AcBrPt (space group P-3m1, no. 164) / HSE06 / calculated least direct gap: 1.37 eV / calculated band gap with spin-orbit coupling: 1.07 eV / calculated least direct gap with spin-orbit coupling: 1.32 eV
Ni2O7S (space group Pmn21, no. 31) / r2SCAN+U / mean electron effective mass: 5.70 m_e
Sb8Ti5 (space group I4122, no. 98) / r²SCAN / calculated band gap with spin-orbit coupling: 0.00 eV
SnGeO3 (space group C2/c) / r²SCAN / nearest neighbours (Ge–O): 1.74 Å / nearest neighbours (Sn–O): 2.14 Å
Cu6Sc12Sn (space group Im-3, no. 204) / r²SCAN / mean Bader basin volume (Sc): 14.8 Å³ / mean Bader basin volume (Cu): 25.7 Å³ / mean Bader basin volume (Sn): 43.3 Å³
F10RbSc3 (space group Pmma, no. 51) / r²SCAN / mean Bader basin volume (Rb): 26.4 Å³ / mean Bader basin volume (Sc): 8.0 Å³ / mean Bader basin volume (F): 14.7 Å³
C4H16In2N2S7Sb2 (space group C2/c) / r2SCAN+rVV10 / elastic constant (C44): 6.4 GPa / elastic constant (C55): 9.0 GPa / elastic constant (C66): 8.8 GPa / elastic constant (C15): -0.5 GPa / elastic constant (C25): -0.3 GPa / elastic constant (C35): 1.0 GPa
CsPS5V (space group P-1, no. 2) / r2SCAN+rVV10 / elastic constant (C24): 2.7 GPa / elastic constant (C25): 3.4 GPa / elastic constant (C26): 2.4 GPa / elastic constant (C34): 0.5 GPa / elastic constant (C35): 5.5 GPa / elastic constant (C36): -2.1 GPa
Ni2O24P6V3W (space group P1, no. 1) / r2SCAN+U / formation energy: -2.35 eV/atom
Y4PtS3 (space group Cmmm) / r²SCAN / interband ε2 (0.5 eV): 47 / interband ε2 (0.75 eV): 33 / interband ε2 (1 eV): 21 / interband ε2 (1.25 eV): 13 / interband ε2 (1.5 eV): 8.4 / interband ε2 (2 eV): 6.8
NaTlNpCl5 (space group C2/c) / r2SCAN+rVV10 / effective density of valence states at 300 K: 4.3e+20 per cm³ / distance to the next valence band of its spin: 0.00 eV / distance to the valence top of the other spin: 2.33 eV
Ga3PtSr2 (space group Pmm2, no. 25) / r²SCAN / elastic constant (C44): 26.7 GPa / elastic constant (C55): 26.7 GPa / elastic constant (C66): 29.1 GPa